[r2SCAN+rVV10] amorphous Zn0.51Sn0.28Ga0.21O1.38 (remark: a learned potential made the glass): harmonic phonon specific heat at 100 K = 0.199 J g⁻¹ K⁻¹, harmonic phonon specific heat at 150 K = 0.289 J g⁻¹ K⁻¹, harmonic phonon specific heat at 200 K = 0.358 J g⁻¹ K⁻¹, harmonic phonon specific heat at 250 K = 0.409 J g⁻¹ K⁻¹, harmonic phonon specific heat at 300 K = 0.446 J g⁻¹ K⁻¹, harmonic phonon specific heat at 400 K = 0.492 J g⁻¹ K⁻¹
[r2SCAN meta-GGA] amorphous Ta0.6Hf0.35N0.05 (remark: a learned potential made the glass; some cells are partly ordered): harmonic phonon specific heat at 100 K = 0.109 J g⁻¹ K⁻¹, harmonic phonon specific heat at 150 K = 0.125 J g⁻¹ K⁻¹, harmonic phonon specific heat at 200 K = 0.132 J g⁻¹ K⁻¹, harmonic phonon specific heat at 250 K = 0.136 J g⁻¹ K⁻¹, harmonic phonon specific heat at 300 K = 0.139 J g⁻¹ K⁻¹, harmonic phonon specific heat at 400 K = 0.141 J g⁻¹ K⁻¹
[r2SCAN+rVV10] amorphous Sn0.38In0.35Ga0.27Ox (remark: a learned potential made the glass): harmonic phonon specific heat at 100 K = 0.166 J g⁻¹ K⁻¹, harmonic phonon specific heat at 150 K = 0.246 J g⁻¹ K⁻¹, harmonic phonon specific heat at 200 K = 0.309 J g⁻¹ K⁻¹, harmonic phonon specific heat at 250 K = 0.356 J g⁻¹ K⁻¹, harmonic phonon specific heat at 300 K = 0.390 J g⁻¹ K⁻¹, harmonic phonon specific heat at 400 K = 0.434 J g⁻¹ K⁻¹
[r2SCAN+rVV10] amorphous In0.17As0.48Se0.35 (remark: a learned potential made the glass): harmonic phonon specific heat at 100 K = 0.212 J g⁻¹ K⁻¹, harmonic phonon specific heat at 150 K = 0.252 J g⁻¹ K⁻¹, harmonic phonon specific heat at 200 K = 0.271 J g⁻¹ K⁻¹, harmonic phonon specific heat at 250 K = 0.281 J g⁻¹ K⁻¹, harmonic phonon specific heat at 300 K = 0.286 J g⁻¹ K⁻¹, harmonic phonon specific heat at 400 K = 0.292 J g⁻¹ K⁻¹
[r2SCAN+rVV10] amorphous Si0.7N0.13O0.09H0.08 (2.172 g/cc) (remark: a learned potential made the glass): harmonic phonon specific heat at 100 K = 0.286 J g⁻¹ K⁻¹, harmonic phonon specific heat at 150 K = 0.457 J g⁻¹ K⁻¹, harmonic phonon specific heat at 200 K = 0.589 J g⁻¹ K⁻¹, harmonic phonon specific heat at 250 K = 0.688 J g⁻¹ K⁻¹, harmonic phonon specific heat at 300 K = 0.762 J g⁻¹ K⁻¹, harmonic phonon specific heat at 400 K = 0.861 J g⁻¹ K⁻¹
[r2SCAN+rVV10] amorphous Hf65La19Ti16 oxide (remark: a learned potential made the glass): harmonic phonon specific heat at 500 K = 0.361 J g⁻¹ K⁻¹, harmonic phonon specific heat at 600 K = 0.373 J g⁻¹ K⁻¹
[r2SCAN+rVV10] amorphous Ta0.56Pb0.29Ti0.08Ge0.07O1.99 (remark: a learned potential made the glass): harmonic phonon specific heat at 500 K = 0.329 J g⁻¹ K⁻¹, harmonic phonon specific heat at 600 K = 0.340 J g⁻¹ K⁻¹
[r2SCAN+rVV10] amorphous Bi0.68Pb0.32O1.34 (remark: a learned potential made the glass; the cells have voids): harmonic phonon specific heat at 500 K = 0.239 J g⁻¹ K⁻¹, harmonic phonon specific heat at 600 K = 0.243 J g⁻¹ K⁻¹
[r2SCAN+rVV10] amorphous silicon-carbon-nitrogen-hydrogen (64 at.% Si, 10 at.% C, 18 at.% N and 8 at.% H, 2.535 g/cc) (remark: a learned potential made the glass): harmonic phonon specific heat at 100 K = 0.233 J g⁻¹ K⁻¹, harmonic phonon specific heat at 150 K = 0.402 J g⁻¹ K⁻¹, harmonic phonon specific heat at 200 K = 0.543 J g⁻¹ K⁻¹, harmonic phonon specific heat at 250 K = 0.656 J g⁻¹ K⁻¹, harmonic phonon specific heat at 300 K = 0.744 J g⁻¹ K⁻¹, harmonic phonon specific heat at 400 K = 0.865 J g⁻¹ K⁻¹
[r2SCAN+rVV10] amorphous Sn70Ge30 oxide (remark: a learned potential made the glass): harmonic phonon specific heat at 500 K = 0.481 J g⁻¹ K⁻¹, harmonic phonon specific heat at 600 K = 0.499 J g⁻¹ K⁻¹
[r2SCAN+rVV10] amorphous Al0.4Hf0.3Si0.3O1.8 (remark: a learned potential made the glass): harmonic phonon specific heat at 100 K = 0.164 J g⁻¹ K⁻¹, harmonic phonon specific heat at 150 K = 0.260 J g⁻¹ K⁻¹, harmonic phonon specific heat at 200 K = 0.340 J g⁻¹ K⁻¹, harmonic phonon specific heat at 250 K = 0.405 J g⁻¹ K⁻¹, harmonic phonon specific heat at 300 K = 0.456 J g⁻¹ K⁻¹, harmonic phonon specific heat at 400 K = 0.529 J g⁻¹ K⁻¹
[r2SCAN+rVV10] amorphous Si0.24Se0.76 (remark: a learned potential made the glass): harmonic phonon specific heat at 100 K = 0.225 J g⁻¹ K⁻¹, harmonic phonon specific heat at 150 K = 0.275 J g⁻¹ K⁻¹, harmonic phonon specific heat at 200 K = 0.306 J g⁻¹ K⁻¹, harmonic phonon specific heat at 250 K = 0.325 J g⁻¹ K⁻¹, harmonic phonon specific heat at 300 K = 0.338 J g⁻¹ K⁻¹, harmonic phonon specific heat at 400 K = 0.352 J g⁻¹ K⁻¹
[r2SCAN+rVV10] amorphous C49N28Si23 at 2.348 g/cm³ (remark: a learned potential made the glass; the alloy has partly unmixed): harmonic phonon specific heat at 500 K = 1.10 J g⁻¹ K⁻¹, harmonic phonon specific heat at 600 K = 1.19 J g⁻¹ K⁻¹
[r2SCAN+rVV10] amorphous silicon barium aluminum oxynitride (Ba/(Si+Ba+Al) = 0.18, Al/(Si+Ba+Al) = 0.16, N/(N+O) = 0.59) (remark: a learned potential made the glass): harmonic phonon specific heat at 500 K = 0.699 J g⁻¹ K⁻¹, harmonic phonon specific heat at 600 K = 0.742 J g⁻¹ K⁻¹
[r2SCAN+rVV10] amorphous Nb0.61Zr0.39O2.3 (remark: a learned potential made the glass): harmonic phonon specific heat at 100 K = 0.191 J g⁻¹ K⁻¹, harmonic phonon specific heat at 150 K = 0.294 J g⁻¹ K⁻¹, harmonic phonon specific heat at 200 K = 0.373 J g⁻¹ K⁻¹, harmonic phonon specific heat at 250 K = 0.432 J g⁻¹ K⁻¹, harmonic phonon specific heat at 300 K = 0.476 J g⁻¹ K⁻¹, harmonic phonon specific heat at 400 K = 0.532 J g⁻¹ K⁻¹
[r2SCAN+rVV10] amorphous Si-Se-Ge (30 at.% Se and 20 at.% Ge, balance Si) (remark: a learned potential made the glass): harmonic phonon specific heat at 500 K = 0.453 J g⁻¹ K⁻¹, harmonic phonon specific heat at 600 K = 0.460 J g⁻¹ K⁻¹
[r2SCAN+rVV10] amorphous Sb0.31Te0.69 (remark: a learned potential made the glass): harmonic phonon specific heat at 500 K = 0.197 J g⁻¹ K⁻¹, harmonic phonon specific heat at 600 K = 0.197 J g⁻¹ K⁻¹
[r2SCAN+rVV10] amorphous Sn0.69In0.19Ga0.12Ox (remark: a learned potential made the glass): harmonic phonon specific heat at 500 K = 0.448 J g⁻¹ K⁻¹, harmonic phonon specific heat at 600 K = 0.463 J g⁻¹ K⁻¹
[r2SCAN meta-GGA] amorphous Ni36Ir28Al20P16 (remark: a learned potential made the glass): harmonic phonon specific heat at 500 K = 0.281 J g⁻¹ K⁻¹, harmonic phonon specific heat at 600 K = 0.285 J g⁻¹ K⁻¹
[r2SCAN+rVV10] amorphous Ge0.79Bi0.21O1.9 (remark: a learned potential made the glass): harmonic phonon specific heat at 500 K = 0.476 J g⁻¹ K⁻¹, harmonic phonon specific heat at 600 K = 0.495 J g⁻¹ K⁻¹
[r2SCAN+rVV10] amorphous Ta0.73Hf0.19La0.08O2.33 (remark: a learned potential made the glass): harmonic phonon specific heat at 100 K = 0.129 J g⁻¹ K⁻¹, harmonic phonon specific heat at 150 K = 0.186 J g⁻¹ K⁻¹, harmonic phonon specific heat at 200 K = 0.230 J g⁻¹ K⁻¹, harmonic phonon specific heat at 250 K = 0.264 J g⁻¹ K⁻¹, harmonic phonon specific heat at 300 K = 0.289 J g⁻¹ K⁻¹, harmonic phonon specific heat at 400 K = 0.322 J g⁻¹ K⁻¹
[r2SCAN+rVV10] amorphous Sb24As18Se58 (remark: a learned potential made the glass): harmonic phonon specific heat at 500 K = 0.278 J g⁻¹ K⁻¹, harmonic phonon specific heat at 600 K = 0.279 J g⁻¹ K⁻¹
[r2SCAN+rVV10] amorphous silicon calcium oxynitride (Ca/(Si+Ca) = 0.24, N/(N+O) = 0.18) (remark: a learned potential made the glass): harmonic phonon specific heat at 500 K = 0.932 J g⁻¹ K⁻¹, harmonic phonon specific heat at 600 K = 0.988 J g⁻¹ K⁻¹
[r2SCAN+rVV10] amorphous In0.16Se0.73S0.11 (remark: a learned potential made the glass): harmonic phonon specific heat at 500 K = 0.308 J g⁻¹ K⁻¹, harmonic phonon specific heat at 600 K = 0.310 J g⁻¹ K⁻¹
[r2SCAN+rVV10] amorphous As0.41Se0.59 (remark: a learned potential made the glass): harmonic phonon specific heat at 500 K = 0.317 J g⁻¹ K⁻¹, harmonic phonon specific heat at 600 K = 0.318 J g⁻¹ K⁻¹
[r2SCAN+rVV10] amorphous silicon boron oxynitride (B/(Si+B) = 0.19, N/(N+O) = 0.68) (remark: a learned potential made the glass): harmonic phonon specific heat at 500 K = 0.999 J g⁻¹ K⁻¹, harmonic phonon specific heat at 600 K = 1.08 J g⁻¹ K⁻¹
[r2SCAN+rVV10] amorphous silicon-carbon-hydrogen (14 at.% Si, 58 at.% C and 28 at.% H, 1.901 g/cc) (remark: a learned potential made the glass): harmonic phonon specific heat at 100 K = 0.231 J g⁻¹ K⁻¹, harmonic phonon specific heat at 150 K = 0.406 J g⁻¹ K⁻¹, harmonic phonon specific heat at 200 K = 0.578 J g⁻¹ K⁻¹, harmonic phonon specific heat at 250 K = 0.741 J g⁻¹ K⁻¹, harmonic phonon specific heat at 300 K = 0.892 J g⁻¹ K⁻¹, harmonic phonon specific heat at 400 K = 1.15 J g⁻¹ K⁻¹
[r2SCAN+rVV10] amorphous silicon lanthanum oxynitride (La/(Si+La) = 0.22, N/(N+O) = 0.47) (remark: a learned potential made the glass): harmonic phonon specific heat at 500 K = 0.672 J g⁻¹ K⁻¹, harmonic phonon specific heat at 600 K = 0.713 J g⁻¹ K⁻¹
[r2SCAN meta-GGA] amorphous Fe–Co–Ta–B (63 at.% Fe, 13 at.% Co, 10 at.% Ta and 14 at.% B) (remark: a learned potential made the glass): harmonic phonon specific heat at 100 K = 0.197 J g⁻¹ K⁻¹, harmonic phonon specific heat at 150 K = 0.270 J g⁻¹ K⁻¹, harmonic phonon specific heat at 200 K = 0.311 J g⁻¹ K⁻¹, harmonic phonon specific heat at 250 K = 0.335 J g⁻¹ K⁻¹, harmonic phonon specific heat at 300 K = 0.351 J g⁻¹ K⁻¹, harmonic phonon specific heat at 400 K = 0.369 J g⁻¹ K⁻¹
[r2SCAN+rVV10] amorphous Si0.6Na0.33B0.07O1.47 (remark: a learned potential made the glass): harmonic phonon specific heat at 500 K = 1.02 J g⁻¹ K⁻¹, harmonic phonon specific heat at 600 K = 1.08 J g⁻¹ K⁻¹
[r2SCAN+rVV10] amorphous Ag0.15Te0.25Se0.6 (remark: a learned potential made the glass): harmonic phonon specific heat at 100 K = 0.207 J g⁻¹ K⁻¹, harmonic phonon specific heat at 150 K = 0.233 J g⁻¹ K⁻¹, harmonic phonon specific heat at 200 K = 0.244 J g⁻¹ K⁻¹, harmonic phonon specific heat at 250 K = 0.250 J g⁻¹ K⁻¹, harmonic phonon specific heat at 300 K = 0.253 J g⁻¹ K⁻¹, harmonic phonon specific heat at 400 K = 0.257 J g⁻¹ K⁻¹
[r2SCAN meta-GGA] amorphous Mn0.41Co0.4B0.19 (remark: a learned potential made the glass): harmonic phonon specific heat at 100 K = 0.239 J g⁻¹ K⁻¹, harmonic phonon specific heat at 150 K = 0.335 J g⁻¹ K⁻¹, harmonic phonon specific heat at 200 K = 0.392 J g⁻¹ K⁻¹, harmonic phonon specific heat at 250 K = 0.427 J g⁻¹ K⁻¹, harmonic phonon specific heat at 300 K = 0.450 J g⁻¹ K⁻¹, harmonic phonon specific heat at 400 K = 0.477 J g⁻¹ K⁻¹